Simulation summary

[PBEsol] Ca6S5Se [#189]: elastic constant C13 = 26.17 GPa, elastic constant C33 = 139.0 GPa, elastic constant C44 = 37.08 GPa, Poisson's ratio (Hill average) = 0.237, longitudinal speed of sound in a polycrystal = 6.160 km/s, transverse speed of sound in a polycrystal = 3.618 km/s
[r²SCAN] Cl6GeNa2Sn [#146]: elastic constant C13 = 4.61 GPa, elastic constant C33 = 9.52 GPa, elastic constant C44 = 4.77 GPa, Poisson's ratio (Hill average) = 0.292, longitudinal speed of sound in a polycrystal = 2.257 km/s, transverse speed of sound in a polycrystal = 1.223 km/s
[HSE06] CuMoPt [#187]: elastic constant C13 = 106.9 GPa, elastic constant C33 = 596.5 GPa, elastic constant C44 = 64.68 GPa, Poisson's ratio (Hill average) = 0.318, longitudinal speed of sound in a polycrystal = 5.319 km/s, transverse speed of sound in a polycrystal = 2.749 km/s
[PBEsol] CoAlGe [P4/nmm]: elastic constant C13 = 87.08 GPa, elastic constant C33 = 320.1 GPa, elastic constant C44 = 61.49 GPa, largest spin moment on one atom = 0.400 μB, Poisson's ratio (Hill average) = 0.275, longitudinal speed of sound in a polycrystal = 6.026 km/s
[PBEsol] Al2GaN4Y [#111]: elastic constant C13 = 140.0 GPa, elastic constant C33 = 221.6 GPa, elastic constant C44 = 74.58 GPa, Poisson's ratio (Hill average) = 0.341, longitudinal speed of sound in a polycrystal = 7.353 km/s, transverse speed of sound in a polycrystal = 3.611 km/s
[PBEsol] Li4SSe [#166]: elastic constant C13 = 17.82 GPa, elastic constant C33 = 80.06 GPa, elastic constant C44 = 29.45 GPa, Poisson's ratio (Hill average) = 0.193, longitudinal speed of sound in a polycrystal = 5.751 km/s, transverse speed of sound in a polycrystal = 3.549 km/s
[PBEsol] Cu2LaLuO2Se2 [#99]: elastic constant C13 = 62.79 GPa, elastic constant C33 = 106.7 GPa, elastic constant C44 = 17.82 GPa, Poisson's ratio (Hill average) = 0.341, longitudinal speed of sound in a polycrystal = 4.068 km/s, transverse speed of sound in a polycrystal = 1.998 km/s
[PBEsol] Mg2Se5Zn3 [#160]: elastic constant C13 = 35.97 GPa, elastic constant C33 = 101.8 GPa, elastic constant C44 = 16.36 GPa, Poisson's ratio (Hill average) = 0.335, longitudinal speed of sound in a polycrystal = 4.361 km/s, transverse speed of sound in a polycrystal = 2.172 km/s
[HSE06] CsNaSe [P-6m2]: elastic constant C13 = 5.32 GPa, elastic constant C33 = 25.86 GPa, elastic constant C44 = 6.42 GPa, Poisson's ratio (Hill average) = 0.277, longitudinal speed of sound in a polycrystal = 2.844 km/s, transverse speed of sound in a polycrystal = 1.579 km/s
[r²SCAN] IrPt2 [#164]: elastic constant C13 = 219.5 GPa, elastic constant C33 = 490.9 GPa, elastic constant C44 = 117.3 GPa, Poisson's ratio (Hill average) = 0.344, longitudinal speed of sound in a polycrystal = 4.555 km/s, transverse speed of sound in a polycrystal = 2.222 km/s
[PBEsol] Cs2F5Ga [#123]: elastic constant C13 = 16.80 GPa, elastic constant C33 = 78.44 GPa, elastic constant C44 = 13.68 GPa, Poisson's ratio (Hill average) = 0.267, longitudinal speed of sound in a polycrystal = 3.190 km/s, transverse speed of sound in a polycrystal = 1.799 km/s
[PBEsol] B2CdO6Si [#148]: elastic constant C13 = 100.1 GPa, elastic constant C33 = 188.8 GPa, elastic constant C44 = 49.58 GPa, Poisson's ratio (Hill average) = 0.295, longitudinal speed of sound in a polycrystal = 7.743 km/s, transverse speed of sound in a polycrystal = 4.173 km/s